First-principles data

Task: estimate the r2SCAN result for PdBi (Cm).
Answer: net magnetic moment μ 0.00 Bohr magnetons per atom

Task: estimate the r2SCAN result for RhGaAs (F-43m).
Answer: mass density 8.05 g/cm3, cohesive energy per atom 4.12 eV per atom and electronic density of states at the Fermi level N(EF) 0.401 per eV per atom

Task: estimate the r2SCAN result for Mo2ReAlB2 (I-4m2).
Answer: ΔEf -0.45 eV per atom

Task: estimate the r2SCAN+rVV10 result for HfSnTe4 (Pmn21).
Answer: calculated electronic band gap 0.53 eV

Q: What does r2SCAN give for SnMoO4 (I41/a)?
A: The ion-clamped dielectric constant (r²SCAN) is 6.44.

Q: What does Boltzmann equation in r2SCAN give for Sr2BiSbO6 (P21/c) (temperature: 300)?
A: The isotropic average of the lattice thermal conductivity tensor at 300 K (Boltzmann transport, r2SCAN meta-GGA) is 1.86 W/m·K, the κ_lat along the lowest-conductivity axis (T = 300 K, BTE, r²SCAN) is 1.79 W/m·K and the ratio of maximum to minimum directional lattice thermal conductivity at 300 K from the Boltzmann transport equation with the r2SCAN functional is 1.08.

Q: What does rev-vdW-DF2 give for Hf2IrSi (Amm2)?
A: The net magnetic moment μ is 0.00 Bohr magnetons per atom.

Q: What does r2SCAN give for NaCu3Te2 (C2/m)?
A: The ΔEf is -0.32 eV per atom.